First-principles data

Compound & Symmetry & System & Functional & Remark & Result \\
\hline
IrAl & Pm-3m & Ar migration by the interstitial mechanism, at the highest saddle for diffusion in three dimensions, Ar next to 4 Al and 2 Ir & r2SCAN & the real crystal is probably full of vacancies, unlike this ideal one; rough, from a coarse k-mesh & defect relaxation volume 30.9 Å3 \\
tetragonal GeO$_{2}$ & - & Pd$_{Ge}$, lowest-energy configuration for each charge state & HSE06 & not checked against measurements & relaxation volume in charge state -1 with the Fermi level at the valence band maximum 9.2 Å3; relaxation volume at charge -1, Fermi level at the bottom of the conduction band 0.7 Å3 \\
α-quartz SiO2 & P3221 & Ga on Si's site next to interstitial Cu, in its lowest form at each charge & DD-r2SCAN & not checked against measurements & V$_{rel}$ (q = 0) 21.8 Å3; rate of change of formation energy with (001) in-plane biaxial tensile strain at charge 0 -110 meV/%; strain derivative of the defect formation energy for uniaxial stress along [100] (tensile strain positive), charge state 0, minimum over defect orientations -58 meV/%; highest slope of formation energy vs. tensile strain among defect orientations, uniaxial stress along [100], charge 0 -27 meV/% \\
o-HfO$_{2}$ & Pca2$_{1}$, no. 29 & Y$_{Hf}$–N$_{O}$ center, lowest-energy configuration for each charge state & r2SCAN & not checked against measurements & relaxation volume in charge state +2 with the Fermi level at the valence band maximum 12.1 Å3; relaxation volume at charge +2, Fermi level at the bottom of the conduction band 15.7 Å3; ∂E^f/∂ε$_{biax}$, (001) plane, tensile ε > 0, q = +2, E$_{F}$ = VBM -260 meV/%; first derivative of the defect formation energy with respect to tensile strain, [100] uniaxial stress, q = +2, Fermi level pinned at the top of the valence band -48 meV/% \\
cubic CaF$_{2}$ & - & La$_{i}$, most stable configuration on the diffusion path & HSE06 & not checked against measurements & relaxation volume in charge state +3 with the Fermi level at the valence band maximum 41.9 Å3; relaxation volume at charge +3, Fermi level at the bottom of the conduction band 78.4 Å3 \\
cubic Y2O3 & Ia-3 & Ca on Y's site next to Si on Y's site, in its lowest form at each charge & r2SCAN & the pair may not be bound; not checked against measurements & relaxation volume in charge state -2 with the Fermi level at the valence band maximum 3.4 Å3; relaxation volume at charge -2, Fermi level at the bottom of the conduction band -5.3 Å3; minimum dE_f/dε over defect orientations for biaxial tensile strain in the (001) plane, q = -2, E$_{F}$ at the VBM -52 meV/%; (dE_f/dε_∥)_max over orientations, (001) biaxial strain, tension positive, q = -2, E$_{F}$ = E$_{VBM}$ -17 meV/%; minimum ∂E$_{form}$/∂ε over orientations, uniaxial tension along [110] with lateral relaxation, charge state -2, Fermi level at E$_{v}$ -82 meV/%; maximum strain derivative of the defect formation energy over orientations, uniaxial tension along [110], charge state -2, Fermi level at the VBM 63 meV/% \\
theta-Al$_{2}$O$_{3}$ & C2/m, no. 12 & Ga$_{Al}$–F$_{O}$ center, lowest-energy configuration for each charge state & DD-r2SCAN & the pair may not be bound; not checked against measurements & relaxation volume in charge state +1 with the Fermi level at the valence band maximum 3.5 Å3; relaxation volume at charge +1, Fermi level at the bottom of the conduction band 10.7 Å3; ∂E^f/∂ε$_{biax}$, (001) plane, tensile ε > 0, q = +1, E$_{F}$ = VBM -72 meV/%; first derivative of the defect formation energy with respect to tensile strain, [100] uniaxial stress, q = +1, Fermi level pinned at the top of the valence band -11 meV/% \\
CuAu-I ordered InGaAs$_{2}$ & P$\bar{4}$m2, no. 115 & Au$_{Ga}$, ordered alloy, ground-state structure in each charge state & r2SCAN & the spin is unsure; not checked against measurements & V$_{rel}$ (q = 0) 2.9 Å3; rate of change of formation energy with (001) in-plane biaxial tensile strain at charge 0 -126 meV/%; strain coefficient of the formation energy under uniaxial tensile stress along [100] of the tetragonal cell, charge 0 -62 meV/% \\
GaN & - & Zn$_{Ga}$–As$_{N}$ center, lowest-energy configuration for each charge state & DD-r2SCAN & not checked against measurements & relaxation volume in charge state -1 with the Fermi level at the valence band maximum 18.0 Å3; relaxation volume at charge -1, Fermi level at the bottom of the conduction band 12.0 Å3; ∂E^f/∂ε$_{biax}$, (001) plane, tensile ε > 0, q = -1, E$_{F}$ = VBM -315 meV/%; minimum ∂E$_{form}$/∂ε over orientations, uniaxial tension along [100] with lateral relaxation, charge state -1, Fermi level at E$_{v}$ -110 meV/%; maximum strain derivative of the defect formation energy over orientations, uniaxial tension along [100], charge state -1, Fermi level at the VBM -104 meV/% \\
rhombohedral LaAlO$_{3}$ & R$\bar{3}$c, no. 167 & Sr$_{La}$–Hf$_{Al}$ center, lowest-energy configuration for each charge state & HSEsol & rough, as the host's stress is far from linear; not checked against measurements & relaxation volume in charge state +1 with the Fermi level at the valence band maximum 16.1 Å3; relaxation volume at charge +1, Fermi level at the bottom of the conduction band 14.4 Å3 \\
4H-SiC & - & O$_{C}$–Ge$_{Si}$ center, lowest-energy configuration for each charge state & r2SCAN & not checked against measurements & V$_{rel}$ (q = 0) 5.3 Å3; rate of change of formation energy with (001) in-plane biaxial tensile strain at charge 0 -100 meV/%; strain derivative of the defect formation energy for uniaxial stress along [100] (tensile strain positive), charge state 0, minimum over defect orientations -114 meV/%; highest slope of formation energy vs. tensile strain among defect orientations, uniaxial stress along [100], charge 0 87 meV/% \\
HfZrO$_{4}$ & Pc, no. 7 & Mg$_{Hf}$–C$_{O}$ center, ordered alloy, ground-state structure in each charge state & HSE06 & not checked against measurements & relaxation volume in charge state +2 with the Fermi level at the valence band maximum 4.6 Å3; relaxation volume at charge +2, Fermi level at the bottom of the conduction band 8.1 Å3; ∂E^f/∂ε$_{biax}$, (001) plane, tensile ε > 0, q = +2, E$_{F}$ = VBM -74 meV/%; first derivative of the defect formation energy with respect to tensile strain, [100] uniaxial stress, q = +2, Fermi level pinned at the top of the valence band -29 meV/% \\